When an interstitial O2 molecule in amorphous In-Ga-Zn oxide (In:Ga:Zn = 1:3:2) (at a site beside a void where it rests at charge 0 as a triplet O2 molecule, with O bonded to no metal, and O bonded to no metal, Fermi level at the conduction band minimum, against O2 gas) is calculated with HSE06 (relaxed in HSE06) (remark: a learned potential made the glass; not checked against measurements, and a related check on crystals missed; without dispersion; one site in one model), the E$_{f}$ (q = 0) is 0.87 eV, the E$_{f}$ (q = -1) is 0.13 eV and the E$_{f}$ (q = -2) is -0.62 eV. When the NH$_{2}$NH/Rh(211) adsorption system is calculated with r2SCAN+rVV10//rev-vdW-DF2 (remark: the same calculation in rev-vdW-DF2 missed its lab check; the slab's lower magnetic state isn't used), the formation energy with NH$_{3}$(g) and H$_{2}$(g) as reference states is 0.29 eV. We ran rev-vdW-DF2 on CoH(ads) on CoSi(100) with Co/Si termination (remark: this method missed its lab check) and found that its formation energy using bulk cobalt and the gas-phase H$_{2}$ molecule as references is 0.48 eV. When Ti(CH3CH(CH3)O)3(CH3C(CH3)O) adsorbed on Si/Ti-terminated C54-TiSi2(131) (axes a < b < c) is calculated with rev-vdW-DF2 (remark: this method missed its lab check), the formation energy relative to Ti(s), CH$_{4}$(g), H$_{2}$O(g) and H$_{2}$(g) is 0.94 eV. We ran DD-PBE0 on a peroxide defect formed by hole self-trapping (charge state +2) in a-InGaZnO$_{4}$ (cooling rate 3 K/ps) (within a few Å of an O site at E$_{V}$, initially d(O–Zn) = 1.86 Å and d(O–In) = 2.03, 2.10 Å, E$_{F}$ = E$_{C}$, vs. pristine film) (remark: a learned potential made the glass; not checked against measurements, and a related check on crystals missed; one site in one model) and found that its E$_{f}$ (q = +2) is 3.64 eV. We ran rev-vdW-DF2 on Cl-precovered Mo(110) (5.3 Cl per nm²) with adsorbed BH$_{2}$ (A = 1.12 nm²) (remark: this method missed its lab check on clean surfaces; the layer rearranges into a higher form than its reference, and a lower one may exist) and found that its formation energy with BH$_{3}$(g) and H$_{2}$(g) as reference states is -2.10 eV and its weakening of adsorption relative to the clean surface (positive if weaker) is 0.37 eV. When CH$_{2}$CCHCHCHCHCC* on Si-terminated PtSi(011) (setting with b < a < c) is calculated with optB88-vdW//rev-vdW-DF2 (remark: the same calculation in rev-vdW-DF2 missed its lab check), the formation energy with CH$_{4}$(g) and H$_{2}$(g) as reference states is 9.49 eV. When Ta(N(CH$_{3}$)$_{2}$)3 on the Al termination of Al$_{3}$Ta(110) is calculated with r2SCAN+rVV10//rev-vdW-DF2 (remark: the same calculation in rev-vdW-DF2 missed its lab check), the formation energy relative to Ta(s), CH$_{4}$(g), NH$_{3}$(g) and H$_{2}$(g) is 4.02 eV. We ran r2SCAN+rVV10//rev-vdW-DF2 on NH$_{2}$ on the Si-terminated tetragonal MoSi$_{2}$(112) surface at an initial N coverage of 9.7 atoms/nm² (A = 1.24 nm²) (remark: the same calculation in rev-vdW-DF2 missed its lab check on clean surfaces; the surface itself rearranges; the layer has a lower arrangement that the search missed; may include a further rebuilding of the surface) and found that its formation energy with NH$_{3}$(g) and H$_{2}$(g) as reference states is -1.59 eV and its weakening of adsorption relative to the clean surface (positive if weaker) is -0.48 eV. We ran rev-vdW-DF2 on the Si(CH$_{3}$)(OH)/Ru(0001) adsorption system (remark: this method missed its lab check) and found that its E$_{form}$ using CH$_{4}$, SiH$_{4}$, H$_{2}$O and H$_{2}$ gases as references is -2.28 eV. We ran RPBE//rev-vdW-DF2 on MoO(HCl)(NH)Cl2 adsorbed on Mo/N-terminated β-Mo2N(001) (remark: the same calculation in rev-vdW-DF2 missed its lab check; some starts fell apart, so it may be short-lived) and found that its formation energy relative to Mo(s), HCl(g), NH$_{3}$(g), H$_{2}$O(g) and H$_{2}$(g) is -3.50 eV. When Cl on O's site in amorphous In-Ga-Zn oxide (In:Ga:Zn = 2:2:1) (at an O site originally bonded to Ga at 1.93 Å, In at 2.09 Å, Zn at 2.15 Å, In at 2.15 Å, Fermi level at the conduction band minimum, against ½Cl2 and ½O2) is calculated with HSE06 (relaxed in HSE06) (remark: a learned potential made the glass; not checked against measurements; one site in one model), the E$_{f}$ (q = +1) is 2.64 eV. When AlH$_{2}$(ads) on Al$_{3}$Sc(111) with Al/Sc termination is calculated with RPBE//rev-vdW-DF2 (remark: the same calculation in rev-vdW-DF2 missed its lab check; some starts fell apart, so it may be short-lived), the formation energy using bulk aluminum and the gas-phase H$_{2}$ molecule as references is -0.22 eV. When an O vacancy near the interface of amorphous SiO2 on amorphous InGaZnO4 (4.3 Å into the amorphous InGaZnO4 from interface 2, at a site bonded to 4 Zn, Fermi level at the VBM of amorphous InGaZnO4, against O2 molecules) is calculated with HISS (remark: one site in one model; a nearby site is lower; a lower state of another sort isn't counted; not converged with the cell's size; a lower structure may be missing; not checked against measurements), the E$_{f}$ (q = +2) is -2.61 eV. When interstitial H near Si$_{3}$N$_{4}$ on polar GaN faces (1.8 Å into the amorphous Si3N4 from interface 2, the N face, (000-1), of GaN against Si3N4, bonded to 1 N at charge +1, bonded to 1 Si at charge -1, Fermi level at the VBM of GaN, against H2 molecules) is calculated with r2SCAN (remark: one site in one model; the H stays a proton, with its electrons on the stack's own atoms; not checked against measurements), the E$_{f}$ (q = 0) is 0.30 eV. When an interstitial O2 molecule in amorphous In-Ga oxide (In:Ga = 1:2) (at a site beside a void where it rests at charge 0 as a triplet O2 molecule, with O bonded to no metal, and O bonded to no metal, Fermi level at the conduction band minimum, against O2 gas) is calculated with HSE06 (relaxed in HSE06) (remark: a learned potential made the glass; not checked against measurements, and a related check on crystals missed; without dispersion; one site in one model), the E$_{f}$ (q = 0) is 1.28 eV.